First-principles data

- anticotunnite Mg₂Si, copper replacing magnesium (CuMg) (12-fold site), 1 in 16: r2SCAN+SOC (remark: doubtful: it includes the strain energy of another functional's geometry) substitution energy 0.33 eV
- YGe2NbO8 (I-4m2), Bi substituting for Ge (site 1 of 2), 1 in 6: HSE06 hybrid DFT (remark: doubtful: it includes the strain energy of another functional's geometry) substitution energy 5.03 eV
- rhombohedral O3 Sn1 Sr1 (R-3c, rhombohedral), antimony replacing tin (SbSn), 1 in 8: r2SCAN+rVV10 substitution energy 1.81 eV
- Ti4Mn3Rh (Pmmm), Re substituting for Mn (site 1 of 2), 1 in 12: DFT-LDA (remark: doubtful: it includes the strain energy of another functional's geometry) substitution energy 0.10 eV
- tetragonal Pd1 Ti1 (P4/mmm, tetragonal), cobalt replacing palladium (CoPd), 1 in 16: r2SCAN+rVV10 substitution energy 0.92 eV
- orthorhombic ordered Ge₂.₅Si₄.₅C (Pmm2, orthorhombic), gallium replacing germanium (GaGe) (next to 1 C), 1 in 20: BEEF-vdW (remark: doubtful: it includes the strain energy of another functional's geometry) substitution energy 0.24 eV
- tetragonal Fe4 Ga3 V1 (I4/mmm, tetragonal), cadmium replacing gallium (Cd_Ga) (site 2 of 2), 1 in 15: DFT (PBEsol) (remark: doubtful) substitution energy 2.18 eV
- In2Al3PAs4 (I-4m2), Si substituting for As (site 1 of 2), 1 in 12: r2SCAN+SOC (remark: doubtful: it includes the strain energy of another functional's geometry) substitution energy 2.10 eV
- monoclinic Al1 O4 W1 (C2/m, monoclinic), lead replacing aluminum (PbAl), 1 in 6: r2SCAN meta-GGA substitution energy 7.72 eV
- Ag2SnSe3 (Fdd2), Na substituting for Ag (site 1 of 3), 1 in 8: r2SCAN meta-GGA (remark: doubtful: it includes the strain energy of another functional's geometry) substitution energy -1.84 eV
- HfTi2GeO8 (Pmm2), Sb substituting for Ge, 1 in 4: MACE-MPA-0 (machine-learned potential) substitution energy 0.86 eV
- monoclinic Ba2 O3 Zn1 (C2/c, monoclinic), sodium replacing barium (NaBa) (site 2 of 2), 1 in 8: DFT (PBEsol) (remark: doubtful) substitution energy 3.90 eV
- Y3Zn4Al7 (C2/m), Mg substituting for Zn (9-fold site), 1 in 12: r2SCAN+SOC (remark: doubtful: it includes the strain energy of another functional's geometry) substitution energy 0.88 eV
- CsCl-type YbCd, tin replacing cadmium (SnCd), 1 in 16: MACE-MPA-0 (machine-learned potential) substitution energy -0.65 eV
- TiMo3S2Te6 (P3m1), Bi substituting for Te (site 1 of 6), 1 in 24: rVV10 substitution energy 0.79 eV
- orthorhombic ordered Hf₀.₅Zr₀.₃₇₅Ti₀.₁₂₅ (Pmn2₁, orthorhombic), scandium replacing zirconium (ScZr) (site 1 of 2), 1 in 12: PET-MAD-S 1.6 (machine-learned potential) substitution energy -0.02 eV
- SrNiCuGa (R3m), Li substituting for Cu, 1 in 8: vdW-DF-cx (remark: doubtful: it includes the strain energy of another functional's geometry) substitution energy 0.13 eV
- Zr3FeSi3 (C2/m), Mn substituting for Fe, 1 in 6: PET-OMat-S (machine-learned potential) substitution energy 0.24 eV
- orthorhombic C1 Ga1 Nb3 (Cmcm, orthorhombic), hafnium replacing niobium (HfNb) (14-fold site), 1 in 18: HSE06 hybrid DFT substitution energy -0.13 eV
- cubic Ir2 Zn1 Zr1 (Fm-3m, cubic), ruthenium replacing iridium (RuIr), 1 in 16: mBEEF (remark: doubtful: it includes the strain energy of another functional's geometry) substitution energy 0.22 eV
- rhombohedral F6 Mn1 Sr1 (R-3m, rhombohedral), oxygen replacing fluorine (OF), 1 in 24: r2SCAN meta-GGA (remark: doubtful) substitution energy 3.14 eV
- stannite Cu₂CdSnS₄, vanadium replacing cadmium, 1 in 4: SCAN+rVV10 (remark: doubtful: it includes the strain energy of another functional's geometry) substitution energy 0.36 eV
- monoclinic Cu2 O8 Ti3 (C2/m, monoclinic), antimony replacing titanium (SbTi) (site 1 of 2), 1 in 6: r2SCAN meta-GGA (remark: not the ground state; doubtful) substitution energy 5.55 eV
- anti-ThCr2Si2-type La₂BiO₂, silver replacing bismuth (AgBi), 1 in 5: r2SCAN meta-GGA substitution energy 1.42 eV